First-principles data

AuGeLaZn<sub>2</sub>(1 0 0) surface [I4mm, tetragonal], 8.5-Å-thick slab
functional: AM05
remark: doubtful: it includes the strain energy of another functional's geometry
surface energy γ: 1.35 J/m²

CaCuIn<sub>2</sub>(0 1 0) surface [Cmcm, orthorhombic], 10.6-Å-thick slab
functional: HSE06
remark: doubtful: it includes the strain energy of another functional's geometry
surface energy γ: 0.64 J/m²

In<sub>2</sub>Ni(0 1 0) surface [Fddd, orthorhombic], 11.7-Å-thick slab
functional: PBEsol
surface energy γ: 0.90 J/m²

PdZrAs2 [P4/nmm], (100) surface, 13.5 Å film
functional: PET-OMAD-S (machine-learned potential)
surface energy γ: 1.32 J/m²

Y2SiSe [R-3m], (11-20) surface, 6.1 Å film
functional: SevenNet-0 (machine-learned potential)
surface energy γ: 1.15 J/m²

Co<sub>4</sub>Cu(0001) surface [R-3m, rhombohedral], 10.1-Å-thick slab
functional: r²SCAN
remark: doubtful: it includes the strain energy of another functional's geometry
surface energy γ: 2.22 J/m²

In<sub>2</sub>PdZr(1 1 0) surface [P4/mmm, tetragonal], 9.1-Å-thick slab
functional: HISS
remark: doubtful: it includes the strain energy of another functional's geometry
surface energy γ: 1.32 J/m²

Au<sub>3</sub>MgZr<sub>2</sub>(1 1 0) surface [P4/mmm, tetragonal], 8.7-Å-thick slab
functional: EAM (force field)
surface energy γ: 1.05 J/m²